Calculated properties

r2SCAN-D4//ωB97X-D3(BJ) run on gas-phase DEA channel Ru(CO)(PH3) + e⁻ → Ru(CO)⁻ + PH3 (remark: not checked against measurements; a ground state's spin is unsure) finished: 0 K thermochemical threshold energy = 0.17 eV
CCSD(T)//ωB97X-D3(BJ) run on dissociative electron attachment to gas-phase GeBr producing Ge⁻ and Br (remark: not checked against measurements) finished: 0 K thermochemical threshold energy = 2.14 eV
r2SCAN-D4//ωB97X-D3(BJ) run on dissociative ionization of gas-phase CoS2 by electron impact to give CoS⁺ + S + 2e⁻ (remark: not checked against measurements; a ground state's spin is unsure) finished: 0 K thermochemical threshold energy = 11.21 eV
B2GP-PLYP-D3(BJ)//ωB97X-D3(BJ) run on dissociative (e,2e) reaction of gas-phase VH4 leading to neutral VH3 and the H⁺ ion (remark: not checked against measurements) finished: 0 K thermochemical threshold energy = 15.20 eV